compound & symmetry & system & theory & remark & result \\
\hline
Zr10Ir3Pt3 & No. 189 & - & r²SCAN & - & magnetic moment per atom 0.00 μ_B/atom \\
MgHgSe2 & No. 115 & - & r2SCAN+rVV10 & - & magnetic moment per atom 0.00 μ_B/atom \\
Heusler Ni2TiSn & - & - & r²SCAN & - & compression modulus 173 GPa \\
MgZn3S4 & P-43m & - & r2SCAN+rVV10 & - & crystal elongation from the Wulff construction 1; flatness of the Wulff polyhedron 1; fractional area of the dominant set of symmetry-equivalent faces on the Wulff polyhedron 96.6 %; weighted surface energy γ̄ (Wulff shape) 0.72 J m-2; formation energy E_f of 5 nm NPs -1.014 eV atom⁻¹; sphericity of the Wulff shape 0.91 \\
ZrSnF6 & No. 148 & - & r²SCAN & - & enthalpy of formation -3.37 eV atom⁻¹ \\
Ti2WB2 & No. 127 & treated as non-magnetic & r²SCAN & - & enthalpy of formation -0.68 eV atom⁻¹ \\
YMg5Pd6 (001) surface & No. 65 & - & r²SCAN & - & surface formation energy 1.11 J m-2 \\
Ti2Sn3O10 & P42/mnm & - & HSE & - & computed band-gap energy 3.77 eV \\
NiFeSiO4 & No. 62 & - & r2SCAN+U & - & magnetic moment per atom 0.00 μ_B/atom \\
La3Si2 & No. 127 & - & r2SCAN+rVV10 & - & crystal elongation from the Wulff construction 1.05; flatness of the Wulff polyhedron 1; fractional area of the dominant set of symmetry-equivalent faces on the Wulff polyhedron 43 %; weighted surface energy γ̄ (Wulff shape) 1.10 J m-2; formation energy E_f of 5 nm NPs -0.477 eV atom⁻¹; sphericity of the Wulff shape 0.97 \\
TaNb2AlB8 & P6/mmm & - & r²SCAN & - & enthalpy of formation -0.56 eV atom⁻¹ \\
Mg3Te2Se & No. 36 & - & the study of doping limits (r2SCAN+rVV10, against HSE06's band edges) & - & lowest Fermi level attainable by p-type doping, referenced to the VBM 0.31 eV; upper limit of the Fermi level under n-type doping, measured down from the CBM -0.18 eV \\
LaWN3 & No. 15 & - & r²SCAN & - & V/N 16.6 Å3/atom \\
CsTe4 & P21/c & - & r2SCAN+rVV10 & - & V/N 40.5 Å3/atom \\
hexagonal Na3P & - & - & HSE & - & computed direct gap Eg^dir 1.15 eV \\
LaNiI & P-3m1 & - & r2SCAN+rVV10 & - & compression modulus 32 GPa \\
Ti3Nb3Sn2 & No. 155 & - & r²SCAN & - & average vacancy-set energy 1.94 eV \\
Ni7Si3 (001) surface & No. 12 & treated as non-magnetic & r²SCAN & - & work function 4.88 eV \\
MnFePd6 & P4/mmm & - & r²SCAN & - & V/N 14.6 Å3/atom \\
ZrMn6Sn6 (0001) surface & No. 191 & - & RPBE & - & CO adsorption energy (RPBE) -1.21 eV; COOH adsorption energy (RPBE) -0.13 eV; E_ads(CO) − E_ads(COOH) (RPBE) -1.07 eV \\
Bi2Sn2Te5 & No. 164 & - & HSE06+D3 & - & magnetic moment per atom 0.00 μ_B/atom \\
PtV2S7 & No. 12 & - & r2SCAN+D4 & - & maximum on-site magnetic moment 0.29 μB; magnetization 0.01 T; magnitude of the spin polarization at the Fermi level 8 % \\
CdZnSn2As4 & No. 82 & - & r2SCAN+rVV10 & - & A({001})/A_total from the Wulff construction 1.9 % \\
AlGeSe & No. 166 & - & r2SCAN+D4 & - & magnetic moment per atom 0.00 μ_B/atom \\
Hf15HgC8N8 (01-1) surface & No. 1 & - & r²SCAN & - & surface formation energy 2.06 J m-2 \\
InAsSe & No. 62 & - & HSE06+D3 & - & V/N 24.7 Å3/atom \\
Sr5Sn2As6 & No. 55 & start: r²SCAN & G₀W₀@r2SCAN & - & smallest direct energy gap from single-shot GW with r²SCAN orbitals and eigenvalues 0.92 eV; direct QP gap minus fundamental QP gap (G_0W_0 from r2SCAN) 0.05 eV \\
Zr6O & P-31m & (20-21) surface & r²SCAN & - & work function 3.25 eV \\
Ho2Al3 (100) surface & No. 43 & - & r²SCAN & - & surface formation energy 1.33 J m-2 \\
chalcopyrite GaAlP2 (110) surface & - & - & r²SCAN & - & surface formation energy 0.98 J m-2 \\
ZrCoGe3 & Cmmm & - & r²SCAN & - & calculated density 7.42 g cm⁻³; decomposition energy ΔEd (compound minus competing phases) 60 meV/atom; cohesive energy (E_coh) 4.77 eV atom⁻¹; total DOS at the Fermi energy 0.30 per eV per atom \\
FeCo4Ni7 & P-1 & - & r²SCAN & 73% if the elements aren't told apart & fractional area of the dominant set of symmetry-equivalent faces on the Wulff polyhedron 19 % \\